Computed values

[TASK] O vacancy with 2 added H atoms near the amorphous HfO2/amorphous InGaZnO4 interface, within non-crystalline InGaZnO4, 6.3 Å from interface no. 1 (remark: one site in one model; shallow levels aren't counted; the passivant doesn't stay bonded at the defect; a nearby site is lower; a lower state of another sort isn't counted; includes a wider rearrangement of the stack): stable charge state at the a-InGaZnO4 VBM = 4 e, equilibrium charge state at EF = EC in a-InGaZnO4 = 2 e
[TASK] substitutional C on an O site with added F near the amorphous Al2O3/amorphous InGaZnO4 interface, within non-crystalline InGaZnO4, 6.3 Å from interface no. 2 (remark: one site in one model; shallow levels aren't counted; includes a wider rearrangement of the stack): stable charge state at the a-InGaZnO4 VBM = 4 e, equilibrium charge state at EF = EC in a-InGaZnO4 = 3 e
[TASK] O_i near the a-SiO2/a-InGaZnO4 interface, 2.9 Å into the amorphous InGaZnO4 from interface 2, bonded to 2 O + 1 Zn at charge +2, bonded to 1 In + 1 Si + 2 Zn at charge -2 (remark: one site in one model; shallow levels aren't counted; includes a wider rearrangement of the stack; its depth differs with its charge): stable charge state at the a-InGaZnO4 VBM = 1 e, equilibrium charge state at EF = EC in a-InGaZnO4 = -2 e